| Formula | Space group | System | Method | Remark | Result |
|---|---|---|---|---|---|
| GaSeS | Pmna | - | PBEsol | doubtful: it relaxed to a cell whose proportions differ from the given one's by over 8% | electron effective mass m* 0.45 m_0 |
| ordered Ga1.5Al0.5NSb | P3m1 | - | rMGGAC | - | electronic density of states near the Fermi level (within about 0.2 eV) 0.200 states/eV per atom |
| KLiMgTe2 | I-4m2 | - | N12-SX | - | electron effective mass m* 0.22 m_0 |
| RePd2 | Cmcm | keeping the ReNi2 lattice | CHGNet 0.3.0 (machine-learned potential) | without LO-TO splitting | highest-frequency Γ mode without LO–TO splitting 379 cm^-1 |
| Ba2LaTaO6 | C2/m | - | r2SCAN | - | calculated direct band gap 4.217 eV |
| V5Ga | Cmmm | - | r2SCAN | - | mass density 6.700 g/cc; average distance from each atom to its closest neighbor 2.525 Å; a-axis length 4.256 Å; b-axis lattice constant 12.26 Å; lattice parameter c 3.083 Å; ⟨dNN⟩ (Ga site, 14-fold coordination) 2.784 Å |
| TiP | P-6m2 | - | LDA (VWN) | - | magnetization M 0.2 μB per atom |
| Tl3TaSe4 | I-43m | - | LDA | - | formation enthalpy -0.5 eV per atom |
| MnZn4 | Im-3m | - | TPSS | not the ground state | calculated bandgap 0.0 eV |
| HfNb2N | P4/nmm | - | HSE06 | doubtful: it includes the strain energy of another functional's geometry | formation enthalpy -0.9 eV per atom |
| KHfF5 | Immm | - | LDA | doubtful | harmonic mean of the directional hole effective masses 8.617 m_0 |
| Al3P2Sb | P3m1 | uniaxial [11-20] strain of -2.4% | PBEsol | - | volume 23 Å³ per atom |